According to DFT (r2SCAN), a (110)-oriented Sr2MgZn surface [Fm-3m] (film thickness 11.2 Å) has an E_surf of 0.52 J/m².

According to PET-OMat-S (machine-learned potential), the (101) surface of Y3ScAg2 [P4/mmm] (10.2 Å film) has an E_surf of 0.97 J/m².

According to PET-OMat-S (machine-learned potential), the (11-20) surface of InAl3As3Sb [P3m1] (10.4 Å film) has an E_surf of 0.46 J/m².

According to DFT (r2SCAN), a (100)-oriented Al2MoO6 surface [P4_2/mnm] (film thickness 9.0 Å) has an E_surf of 1.29 J/m².

At the MACE-MPA-0 (machine-learned potential) level, a (110)-oriented CsBaIrH6 surface [F-43m] (film thickness 5.8 Å) shows an E_surf of 0.21 J/m².

At the HISS level, a (110)-oriented Hf2Ru surface [P4/mmm] (film thickness 6.8 Å) (remark: doubtful: it includes the strain energy of another functional's geometry) shows an E_surf of 2.30 J/m².

At the BEEF-vdW level, a (110)-oriented PdAuIn2 surface [P4/mmm] (film thickness 7.0 Å) (remark: doubtful: it includes the strain energy of another functional's geometry) shows an E_surf of 0.42 J/m².

At the PET-OMat-S (machine-learned potential) level, the (010) surface of PtPdIn [C2/m] (6.2 Å film) shows an E_surf of 1.21 J/m².

At the DFT (LDA) level, the (010) surface of CdZnO2 [Pna21] (3.4 Å film) (remark: doubtful: it includes the strain energy of another functional's geometry) shows an E_surf of 0.93 J/m².

At the DFT (r2SCAN) level, a (110)-oriented LaYAgAl surface [F-43m] (film thickness 7.8 Å) (remark: doubtful: the cell's symmetry or starting geometry may have kept it from a lower structure) shows an E_surf of 0.96 J/m².

At the DFT (PBEsol) level, a (100)-oriented Ti3Au4 surface [I4/mmm] (film thickness 8.4 Å) shows an E_surf of 2.08 J/m².

According to HSEsol, a (11-20)-oriented MgCd2STe2 surface [P3m1] (film thickness 4.4 Å) (remark: doubtful: it includes the strain energy of another functional's geometry) has an E_surf of 0.26 J/m².

According to DFT (PBEsol), a (11-20)-oriented YInSe2 surface [R3m] (film thickness 4.0 Å) has an E_surf of 0.51 J/m².

According to DFT (r2SCAN), a (010)-oriented Ba2SrTaO6 surface [C2/m] (film thickness 9.1 Å) has an E_surf of 1.03 J/m².

At the DFT (PBEsol) level, a (100)-oriented Mg2Rh2Si surface [P4/mbm] (film thickness 12.1 Å) shows an E_surf of 2.01 J/m².

At the DFT (r2SCAN) level, a (010)-oriented ScIn2GaN4 surface [C2/m] (film thickness 6.4 Å) shows an E_surf of 1.86 J/m².

According to r2SCAN+rVV10, the (10-10) surface of Ca6NiAs2 [P-62m] (13.6 Å film) (remark: doubtful: it includes the strain energy of another functional's geometry) has an E_surf of 0.58 J/m².

According to rev-vdW-DF2, a (100)-oriented TaPd3 surface [Pmmn] (film thickness 11.3 Å) (remark: doubtful: it includes the strain energy of another functional's geometry) has an E_surf of 2.12 J/m².

At the DFT (PBEsol) level, a (10-10)-oriented Nb2C surface [P-3m1] (film thickness 13.5 Å) shows an E_surf of 3.35 J/m².

At the r2SCAN+D3(BJ) level, a (10-11)-oriented Zr3O2 surface [R-3c] (film thickness 9.2 Å) shows an E_surf of 2.11 J/m².

At the hybrid DFT (HSE06) level, a (110)-oriented KTlCl2 surface [Fm-3m] (film thickness 8.0 Å) shows an E_surf of 0.16 J/m².

According to DFT (PBEsol), a (001)-oriented Mn2Pd3Au6 surface [C2/m] (film thickness 9.8 Å) has an E_surf of 1.66 J/m².

At the DFT (r2SCAN) level, a (100)-oriented Sc4Ga2O surface [I4/mmm] (film thickness 4.2 Å) shows an E_surf of 1.33 J/m².

According to SevenNet-l3i5 (machine-learned potential), a (11-20)-oriented BaIr2PdGa4 surface [R-3m] (film thickness 6.4 Å) has an E_surf of 0.84 J/m².